First-principles data

Fe₅Co (space group C2/m) by r2SCAN (remark: metallic, and in good metals electrons carry most of the heat) -> bulk over shear modulus 2.10, longitudinal sound speed 6.11 km/s, transverse sound speed 3.30 km/s, mean sound speed 3.68 km/s, Debye temperature 485 K, minimum lattice thermal conductivity 1.4 W/(m K)
Co₃Cr(PO₄)₄ (space group Pm) by r²SCAN+U -> bulk over shear modulus 1.20, longitudinal sound speed 6.27 km/s, transverse sound speed 3.94 km/s, mean sound speed 4.34 km/s, Debye temperature 580 K, minimum lattice thermal conductivity 1.6 W/(m K)